Simulation summary

hexagonal Sc<sub>3</sub>Ru<sub>3</sub>AsP<sub>2</sub> in #189 by DFT (r2SCAN) => plasma frequency 4.03 eV, rms Fermi velocity 5.41 ×10⁵ m/s, resistivity times mean free path 17.1 ×10⁻¹⁶ Ω m², lowest plasma frequency 1.69 eV, highest plasma frequency 6.56 eV, resistivity times mean free path along best axis 6.72 ×10⁻¹⁶ Ω m²
orthorhombic Mg<sub>8</sub>Rh<sub>2</sub>Ag in #65 by DFT (r2SCAN) => plasma frequency 4.61 eV, rms Fermi velocity 5.86 ×10⁵ m/s, resistivity times mean free path 14.4 ×10⁻¹⁶ Ω m², lowest plasma frequency 3.90 eV, highest plasma frequency 5.66 eV, resistivity times mean free path along best axis 9.70 ×10⁻¹⁶ Ω m²
hexagonal Mg<sub>2</sub>RuSn in #194 by DFT (r2SCAN) => plasma frequency 4.54 eV, rms Fermi velocity 5.21 ×10⁵ m/s, resistivity times mean free path 13.3 ×10⁻¹⁶ Ω m², lowest plasma frequency 3.44 eV, highest plasma frequency 5.00 eV, resistivity times mean free path along best axis 12.2 ×10⁻¹⁶ Ω m²
orthorhombic La<sub>3</sub>PdAu<sub>2</sub>Hg<sub>2</sub>In in #38 by DFT (r2SCAN) => plasma frequency 3.56 eV, rms Fermi velocity 4.24 ×10⁵ m/s, resistivity times mean free path 17.7 ×10⁻¹⁶ Ω m², lowest plasma frequency 3.03 eV, highest plasma frequency 4.12 eV, resistivity times mean free path along best axis 13.1 ×10⁻¹⁶ Ω m²
Ta4Ga2CN in P-3m1 by DFT (r2SCAN) => plasma frequency 4.11 eV, rms Fermi velocity 5.66 ×10⁵ m/s, resistivity times mean free path 17.5 ×10⁻¹⁶ Ω m², lowest plasma frequency 1.87 eV, highest plasma frequency 4.86 eV, resistivity times mean free path along best axis 12.7 ×10⁻¹⁶ Ω m²
orthorhombic Ba<sub>2</sub>ZnSb in #38 by r²SCAN+rVV10 => plasma frequency 1.76 eV, rms Fermi velocity 3.09 ×10⁵ m/s, resistivity times mean free path 53.6 ×10⁻¹⁶ Ω m², lowest plasma frequency 0.77 eV, highest plasma frequency 2.29 eV, resistivity times mean free path along best axis 34.0 ×10⁻¹⁶ Ω m²
tetragonal YSc<sub>2</sub>Au<sub>2</sub> in #127 by DFT (r2SCAN) => plasma frequency 2.47 eV, rms Fermi velocity 2.00 ×10⁵ m/s, resistivity times mean free path 18.0 ×10⁻¹⁶ Ω m², lowest plasma frequency 2.31 eV, highest plasma frequency 2.78 eV, resistivity times mean free path along best axis 16.1 ×10⁻¹⁶ Ω m²
rhombohedral Mg<sub>6</sub>Ga<sub>5</sub>N in #167 by DFT (r2SCAN) => plasma frequency 3.00 eV, rms Fermi velocity 4.96 ×10⁵ m/s, resistivity times mean free path 29.6 ×10⁻¹⁶ Ω m², lowest plasma frequency 2.76 eV, highest plasma frequency 3.44 eV, resistivity times mean free path along best axis 25.5 ×10⁻¹⁶ Ω m²